DFT results

Formula & Space group & measured & Theory & Result \\
\hline
C13H13F2IN2 & No. 2 & - & r2SCAN+rVV10 & NN C–H separation 1.08 angstrom; NN C–N separation 1.34 angstrom; NN C–F separation 1.35 angstrom; C–C nearest-neighbor distance 1.38 angstrom; NN C–I separation 2.11 angstrom \\
Zn3Pt2NiZr3 & No. 189 & - & r²SCAN & compression modulus 154 GPa \\
AuCs & No. 63 & AuCs (CsCl type, Pm-3m): optical gap 2.6 eV (298 K) & HSE06 & calculated band gap 0.36 eV \\
Ti2Ga2O7 & No. 14 & - & r²SCAN & modulus of rigidity (G) 29.8 GPa; modulus of elasticity in tension 80.2 GPa; Poisson's ratio (μ) 0.35; ρ_calc 4.18 g/cm^3; K 73.1 GPa; elastic anisotropy index Aᵁ 6.9 \\